Calculated properties

Within optB88-vdW//rev-vdW-DF2, the reaction Ti(N(CH3)2)2(NH2)* → Ti(N(CH3)2)2* + NH2* on N/Ti-terminated TiN(100) (remark: the same calculation in rev-vdW-DF2 missed its lab check) is found to have an activation barrier relative to the adsorbed reactant of 1.38 eV. the reaction TaCp(CO)4* → Ta(cyclo[CCHCHCHCH])(CO)4* + H* on Si-terminated TaSi2(10-12) was studied in optB88-vdW//rev-vdW-DF2 (remark: the same calculation in rev-vdW-DF2 missed its lab check; the surface itself rearranges), where its activation barrier relative to the adsorbed reactant equals 1.12 eV and its ETS relative to the gas-phase reactant equals -0.08 eV. cleavage of hydrogen from surface-bound CHC, with C2 and H both staying adsorbed, on NiSi₂(111) terminated by silicon was studied in r²SCAN+rVV10//rev-vdW-DF2 (remark: the same calculation in rev-vdW-DF2 missed its lab check), where its activation barrier relative to the adsorbed reactant equals 1.29 eV. the reaction Mo(NH3)F6* → Mo(NH2)(HF)F5* on Mo/N-terminated β-Mo2N(001) was studied in rev-vdW-DF2 (remark: this method missed its lab check; the program warned about an electronic state; only an estimate, as no saddle converged), where its activation barrier relative to the adsorbed reactant equals 1.69 eV.